DFT results

When Li2Ba7Sn2P12O40 (No. 2) is calculated with MACE-MPA-0 (machine-learned potential) (remark: without LO-TO splitting), the highest optical phonon frequency at Γ is 1169 1/cm.
We ran SevenNet-0 (machine-learned potential) on SrCa3Ir2Ag2N2 (No. 69) (remark: without LO-TO splitting) and found that its highest optical phonon frequency at Γ is 881 1/cm.
We ran HSE03 on YTiVIr2 (I-4m2) (remark: without LO-TO splitting) and found that its highest optical phonon frequency at Γ is 306 1/cm.
We ran rev-vdW-DF2 on HfSHCl (No. 160) (remark: without LO-TO splitting) and found that its highest optical phonon frequency at Γ is 1378 1/cm.